DFT results

DFT-HSE06 run on FeSi-type AlPd, Ni atom occupying an Al lattice site, 1 in 16 finished: substitutional energy = 2.47 eV
DFT-HSE06 run on AlZnAuSc in F-43m, (1 1 0) face, 4.5 Å film finished: work function Φ = 4.09 eV
N12 run on In7AlHg2Sb8Te2 in Pm finished: volume per atom = 34.4 A^3/atom
r2SCAN+SOC run on GaZnCu2Y4 in R-3m, neutral Y-site vacancy (next to 4 Cu, 3 Ga and 1 Zn), 32-atom cell finished: electronic DOS in a window of about ±0.4 eV centered on the Fermi energy = 0.691 states/eV per atom
DFT-PBEsol run on YBiO2I2, Se substituting for I (next to 1 Bi, 4 I, 4 O and 4 Y) in a sheet, 1 in 8 finished: cell spin magnetic moment = 0.997 μ_B, highest spin moment of any atom = 0.542 μ_B
DFT-PBEsol run on Zn4Mg4TeSSe6 in Cm finished: enthalpy of formation = -0.90 eV/atom
BLYP run on Ta2Ni3 in P4/nmm finished: electronic DOS in a window of about ±0.2 eV centered on the Fermi energy = 0.511 states/eV per atom
r2SCAN+rVV10 run on ZrGeO4 (zirconium orthogermanate) in I41/a, Fe atom occupying a Ge lattice site, 1 in 8 finished: substitutional energy = 2.10 eV
DFT (LDA) run on FeRuP4 in P2/m, neutral Ru-site vacancy, 24-atom cell, from the pure elements (remark: doubtful: it includes the strain energy of another functional's geometry) finished: formation energy = 4.24 eV
MACE-MPA-0 (machine-learned potential) run on Pt8Ge in I4/mmm, (1 0 0) face, 12.4 Å film finished: E_surf = 1.60 J/m2
DFT-HSE06 run on Y8Ge5Sn in I-4 finished: bulk modulus B_0 = 69 GPa
OFR2 run on In2La6NO in Fm-3m, neutral O-site vacancy, 40-atom cell finished: electronic DOS in a window of about ±0.4 eV centered on the Fermi energy = 0.673 states/eV per atom
DFT-r2SCAN run on Fe2CaBa3O9 in P-3m1, neutral Ca-on-Fe antisite, 30-atom cell, from the pure elements finished: formation energy = 1.87 eV
r2SCAN+D3(BJ)-ATM run on La2Cs2SSe3 in P3m1, As atom occupying a Se lattice site (site 2 of 3), 16.7% As finished: cell spin magnetic moment = 1 μ_B, highest spin moment of any atom = 0.679 μ_B
DFT (LDA) run on CuZrP2 in P4/nmm, (100) surface, 8.9 Å film finished: work function Φ = 4.80 eV
DFT-PBEsol run on Sc4AgAl3 in Pmmm, Zr substituting for Sc (next to 8 Al), 1 in 16 finished: substitutional energy = 0.31 eV
DFT-PBEsol run on VLaOSe2 in C2/m, (0 1 0) face, 5.8 Å film (remark: doubtful: the cells may be in different spin or electronic states, so their differences needn't come from the stated change) finished: work function Φ = 3.58 eV
DFT (LDA) run on HgCa2Br6 in C2/m, neutral Br-site vacancy (next to 1 Ca and 2 Hg), 27-atom cell, from the pure elements (remark: doubtful: it includes the strain energy of another functional's geometry) finished: formation energy = 2.57 eV
DFT-HSE06 run on Cu3Si (tricopper silicide) in P63/mmc, (0001) face, 10.2 Å film finished: theoretical E_g = 0.00 eV
DFT-r2SCAN run on TiMoNi4Si9 in Cm, neutral Ni interstitial, 45-atom cell, from the pure elements finished: formation energy = -0.58 eV
DFT-PBEsol run on InAg6Ba2 in P-3m1, (10-11) face, 8.2 Å film finished: work function Φ = 3.36 eV
DFT (LDA) run on CsBr (caesium bromide), (10-10)-oriented slab, about 13 Å thick, with Rb for the outermost Cs finished: electron affinity χ = 1.17 eV
DFT-PBEsol run on Ni3Co4 in Immm, (1 1 0) face, 10.0 Å film finished: electronic DOS in a window of about ±0.2 eV centered on the Fermi energy = 1.116 states/eV per atom, spin polarization around the Fermi energy = -72.20 %, highest spin moment of any atom = 1.800 μ_B
DFT-r2SCAN run on AlTaHf2C3 in R3m, neutral Hf-site vacancy (site 2 of 2), 28-atom cell finished: electronic DOS in a window of about ±0.4 eV centered on the Fermi energy = 0.378 states/eV per atom